PBEsol run on ilmenite-type LiTaO3 (R-3) finished: direction-averaged optical dielectric constant = 4.226, long-wavelength index of refraction (isotropic average) = 2.056, optical anisotropy Δn (ne − no) = -0.360 [experiment: LiTaO3 (R3c): electronic permittivity 4.5 (single crystal, in the basal plane, 300 K, infrared reflectivity fit), refractive index 2.175 (single crystal, at 589 nm), size of the birefringence 0.002 (stoichiometric, negative sign)]
SevenNet-l3i5 (machine-learned potential) run on TaNbCP (P-6m2, no. 187) finished: E_f = -0.2 eV per atom
r²SCAN run on protactinium dicarbide(001) surface (I4/mmm, no. 139), thickness t = 15.2 Å finished: average nearest-neighbor distance = 1.681 angstrom, slab thickness between the outermost nuclei = 13.47 angstrom, shortest interatomic contact = 1.353 angstrom
PBE run on Sn3S5Se (R3, no. 146), two-dimensional crystal, 1 layer thick (remark: doubtful) finished: IP = 6.6 eV